gaseous Ir(OH)2, name: dihydroxoiridium; binary-encounter-Bethe (BEB) theory on Hartree-Fock orbitals with an ωB97M-V threshold (remark: not checked against measurements; Hartree-Fock's electronic state may differ from DFT's; a ground state's spin is unsure; spin-contaminated); total electron-impact ionization cross section at 70 eV: 8.77 Å²; total electron-impact ionization cross section at 100 eV: 8.84 Å²; total electron-impact ionization cross section at 200 eV: 7.46 Å²; total electron-impact ionization cross section at 500 eV: 4.62 Å²; total electron-impact ionization cross section at 1000 eV: 2.86 Å²
gaseous GeH(GeH3), name: (germyl)hydridogermanium; binary-encounter-Bethe (BEB) theory on Hartree-Fock orbitals with an ωB97M-V threshold (remark: not checked against measurements); total electron-impact ionization cross section at 70 eV: 9.18 Å²; total electron-impact ionization cross section at 100 eV: 8.30 Å²; total electron-impact ionization cross section at 200 eV: 5.93 Å²; total electron-impact ionization cross section at 500 eV: 3.21 Å²; total electron-impact ionization cross section at 1000 eV: 1.88 Å²
gaseous SiHClBrI, name: bromochloroiodosilane; binary-encounter-Bethe (BEB) theory on Hartree-Fock orbitals with an ωB97M-V threshold (remark: not checked against measurements); total electron-impact ionization cross section at 70 eV: 14.7 Å²; total electron-impact ionization cross section at 100 eV: 13.8 Å²; total electron-impact ionization cross section at 200 eV: 10.3 Å²; total electron-impact ionization cross section at 500 eV: 5.72 Å²; total electron-impact ionization cross section at 1000 eV: 3.39 Å²
gaseous PH2(NEt2), name: (diethylamino)phosphine; binary-encounter-Bethe (BEB) theory on Hartree-Fock orbitals with an ωB97M-V threshold (remark: not checked against measurements); total electron-impact ionization cross section at 70 eV: 17.1 Å²; total electron-impact ionization cross section at 100 eV: 16.5 Å²; total electron-impact ionization cross section at 200 eV: 12.9 Å²; total electron-impact ionization cross section at 500 eV: 7.51 Å²; total electron-impact ionization cross section at 1000 eV: 4.53 Å²
gaseous SiH2BrI, name: bromoiodosilane; binary-encounter-Bethe (BEB) theory on Hartree-Fock orbitals with an ωB97M-V threshold (remark: not checked against measurements); total electron-impact ionization cross section at 70 eV: 12.8 Å²; total electron-impact ionization cross section at 100 eV: 11.8 Å²; total electron-impact ionization cross section at 200 eV: 8.64 Å²; total electron-impact ionization cross section at 500 eV: 4.75 Å²; total electron-impact ionization cross section at 1000 eV: 2.80 Å²
gaseous SiEtCl2, name: dichloro(ethyl)silicon; binary-encounter-Bethe (BEB) theory on Hartree-Fock orbitals with an ωB97M-V threshold (remark: not checked against measurements); total electron-impact ionization cross section at 70 eV: 14.4 Å²; total electron-impact ionization cross section at 100 eV: 13.9 Å²; total electron-impact ionization cross section at 200 eV: 10.7 Å²; total electron-impact ionization cross section at 500 eV: 6.15 Å²; total electron-impact ionization cross section at 1000 eV: 3.69 Å²
gaseous WOCl4(PMe3), name: tetrachlorooxo(trimethylphosphine)tungsten; binary-encounter-Bethe (BEB) theory on Hartree-Fock orbitals with an ωB97M-V threshold (remark: not checked against measurements; Hartree-Fock's electronic state may differ from DFT's); total electron-impact ionization cross section at 70 eV: 28.3 Å²; total electron-impact ionization cross section at 100 eV: 27.6 Å²; total electron-impact ionization cross section at 200 eV: 21.8 Å²; total electron-impact ionization cross section at 500 eV: 12.8 Å²; total electron-impact ionization cross section at 1000 eV: 7.73 Å²
gaseous LiCl, name: lithium chloride; binary-encounter-Bethe (BEB) theory on Hartree-Fock orbitals with an ωB97M-V threshold (remark: not checked against measurements); total electron-impact ionization cross section at 70 eV: 6.08 Å²; total electron-impact ionization cross section at 100 eV: 5.58 Å²; total electron-impact ionization cross section at 200 eV: 4.10 Å²; total electron-impact ionization cross section at 500 eV: 2.28 Å²; total electron-impact ionization cross section at 1000 eV: 1.35 Å²
gaseous SnMe2(CF3), name: dimethyl(trifluoromethyl)tin; binary-encounter-Bethe (BEB) theory on Hartree-Fock orbitals with an ωB97M-V threshold (remark: not checked against measurements); total electron-impact ionization cross section at 70 eV: 13.2 Å²; total electron-impact ionization cross section at 100 eV: 13.2 Å²; total electron-impact ionization cross section at 200 eV: 11.0 Å²; total electron-impact ionization cross section at 500 eV: 6.74 Å²; total electron-impact ionization cross section at 1000 eV: 4.17 Å²
gaseous GeCl3(OPh), name: trichloro(phenoxy)germane; binary-encounter-Bethe (BEB) theory on Hartree-Fock orbitals with an ωB97M-V threshold (remark: not checked against measurements); total electron-impact ionization cross section at 70 eV: 24.1 Å²; total electron-impact ionization cross section at 100 eV: 23.6 Å²; total electron-impact ionization cross section at 200 eV: 18.8 Å²; total electron-impact ionization cross section at 500 eV: 11.0 Å²; total electron-impact ionization cross section at 1000 eV: 6.67 Å²
gaseous VCl3(OEt), name: trichloro(ethoxo)vanadium; binary-encounter-Bethe (BEB) theory on Hartree-Fock orbitals with an ωB97M-V threshold (remark: not checked against measurements; Hartree-Fock's electronic state may differ from DFT's); total electron-impact ionization cross section at 70 eV: 17.9 Å²; total electron-impact ionization cross section at 100 eV: 17.6 Å²; total electron-impact ionization cross section at 200 eV: 14.2 Å²; total electron-impact ionization cross section at 500 eV: 8.47 Å²; total electron-impact ionization cross section at 1000 eV: 5.16 Å²
gaseous ZrCl3(NEtMe), name: trichloro(ethylmethylamido)zirconium; binary-encounter-Bethe (BEB) theory on Hartree-Fock orbitals with an ωB97M-V threshold (remark: not checked against measurements; Hartree-Fock's electronic state may differ from DFT's); total electron-impact ionization cross section at 70 eV: 22.3 Å²; total electron-impact ionization cross section at 100 eV: 21.7 Å²; total electron-impact ionization cross section at 200 eV: 17.2 Å²; total electron-impact ionization cross section at 500 eV: 10.1 Å²; total electron-impact ionization cross section at 1000 eV: 6.09 Å²
gaseous SnCl(OEt), name: chloro(ethoxo)tin; binary-encounter-Bethe (BEB) theory on Hartree-Fock orbitals with an ωB97M-V threshold (remark: not checked against measurements); total electron-impact ionization cross section at 70 eV: 13.7 Å²; total electron-impact ionization cross section at 100 eV: 13.2 Å²; total electron-impact ionization cross section at 200 eV: 10.4 Å²; total electron-impact ionization cross section at 500 eV: 6.02 Å²; total electron-impact ionization cross section at 1000 eV: 3.63 Å²
gaseous TeHI, name: hydridoiodotellurium; binary-encounter-Bethe (BEB) theory on Hartree-Fock orbitals with an ωB97M-V threshold (remark: not checked against measurements); total electron-impact ionization cross section at 70 eV: 10.7 Å²; total electron-impact ionization cross section at 100 eV: 9.69 Å²; total electron-impact ionization cross section at 200 eV: 6.91 Å²; total electron-impact ionization cross section at 500 eV: 3.74 Å²; total electron-impact ionization cross section at 1000 eV: 2.19 Å²
gaseous Ga(OH)2, name: dihydroxogallium; binary-encounter-Bethe (BEB) theory on Hartree-Fock orbitals with an ωB97M-V threshold (remark: not checked against measurements); total electron-impact ionization cross section at 70 eV: 6.21 Å²; total electron-impact ionization cross section at 100 eV: 6.35 Å²; total electron-impact ionization cross section at 200 eV: 5.52 Å²; total electron-impact ionization cross section at 500 eV: 3.60 Å²; total electron-impact ionization cross section at 1000 eV: 2.31 Å²
gaseous RuCl3(OH), name: trichloro(hydroxo)ruthenium; binary-encounter-Bethe (BEB) theory on Hartree-Fock orbitals with an ωB97M-V threshold (remark: not checked against measurements; Hartree-Fock's electronic state may differ from DFT's); total electron-impact ionization cross section at 70 eV: 14.5 Å²; total electron-impact ionization cross section at 100 eV: 14.3 Å²; total electron-impact ionization cross section at 200 eV: 11.6 Å²; total electron-impact ionization cross section at 500 eV: 6.95 Å²; total electron-impact ionization cross section at 1000 eV: 4.24 Å²
gaseous NiOI, name: iodooxonickel; binary-encounter-Bethe (BEB) theory on Hartree-Fock orbitals with an ωB97M-V threshold (remark: not checked against measurements; its ionization threshold is unsure; Hartree-Fock's electronic state may differ from DFT's); total electron-impact ionization cross section at 70 eV: 9.09 Å²; total electron-impact ionization cross section at 100 eV: 8.71 Å²; total electron-impact ionization cross section at 200 eV: 7.00 Å²; total electron-impact ionization cross section at 500 eV: 4.30 Å²; total electron-impact ionization cross section at 1000 eV: 2.69 Å²
gaseous GeHMeCl, name: chlorohydrido(methyl)germanium; binary-encounter-Bethe (BEB) theory on Hartree-Fock orbitals with an ωB97M-V threshold (remark: not checked against measurements); total electron-impact ionization cross section at 70 eV: 9.95 Å²; total electron-impact ionization cross section at 100 eV: 9.41 Å²; total electron-impact ionization cross section at 200 eV: 7.14 Å²; total electron-impact ionization cross section at 500 eV: 4.04 Å²; total electron-impact ionization cross section at 1000 eV: 2.41 Å²
gaseous Me2S2, name: dimethyl disulfide; binary-encounter-Bethe (BEB) theory on Hartree-Fock orbitals with an ωB97M-V threshold (remark: not checked against measurements); total electron-impact ionization cross section at 70 eV: 13.1 Å²; total electron-impact ionization cross section at 100 eV: 12.5 Å²; total electron-impact ionization cross section at 200 eV: 9.53 Å²; total electron-impact ionization cross section at 500 eV: 5.42 Å²; total electron-impact ionization cross section at 1000 eV: 3.24 Å²
gaseous SbMe2(NCO), name: (isocyanato)dimethylantimony; binary-encounter-Bethe (BEB) theory on Hartree-Fock orbitals with an ωB97M-V threshold (remark: not checked against measurements); total electron-impact ionization cross section at 70 eV: 13.8 Å²; total electron-impact ionization cross section at 100 eV: 13.5 Å²; total electron-impact ionization cross section at 200 eV: 10.8 Å²; total electron-impact ionization cross section at 500 eV: 6.33 Å²; total electron-impact ionization cross section at 1000 eV: 3.85 Å²
gaseous AlMe2(iPr), name: isopropyldimethylaluminium; binary-encounter-Bethe (BEB) theory on Hartree-Fock orbitals with an ωB97M-V threshold (remark: not checked against measurements); total electron-impact ionization cross section at 70 eV: 17.5 Å²; total electron-impact ionization cross section at 100 eV: 16.8 Å²; total electron-impact ionization cross section at 200 eV: 13.0 Å²; total electron-impact ionization cross section at 500 eV: 7.49 Å²; total electron-impact ionization cross section at 1000 eV: 4.50 Å²
gaseous AsH2Ph, name: phenylarsine; binary-encounter-Bethe (BEB) theory on Hartree-Fock orbitals with an ωB97M-V threshold (remark: not checked against measurements); total electron-impact ionization cross section at 70 eV: 17.1 Å²; total electron-impact ionization cross section at 100 eV: 16.3 Å²; total electron-impact ionization cross section at 200 eV: 12.7 Å²; total electron-impact ionization cross section at 500 eV: 7.30 Å²; total electron-impact ionization cross section at 1000 eV: 4.40 Å²
gaseous GeHCl2, name: dichlorogermyl radical; binary-encounter-Bethe (BEB) theory on Hartree-Fock orbitals with an ωB97M-V threshold (remark: not checked against measurements); total electron-impact ionization cross section at 70 eV: 9.76 Å²; total electron-impact ionization cross section at 100 eV: 9.25 Å²; total electron-impact ionization cross section at 200 eV: 7.02 Å²; total electron-impact ionization cross section at 500 eV: 3.97 Å²; total electron-impact ionization cross section at 1000 eV: 2.36 Å²
gaseous SbH2(NCO), name: dihydrido(isocyanato)antimony; binary-encounter-Bethe (BEB) theory on Hartree-Fock orbitals with an ωB97M-V threshold (remark: not checked against measurements); total electron-impact ionization cross section at 70 eV: 8.84 Å²; total electron-impact ionization cross section at 100 eV: 8.62 Å²; total electron-impact ionization cross section at 200 eV: 6.88 Å²; total electron-impact ionization cross section at 500 eV: 4.06 Å²; total electron-impact ionization cross section at 1000 eV: 2.47 Å²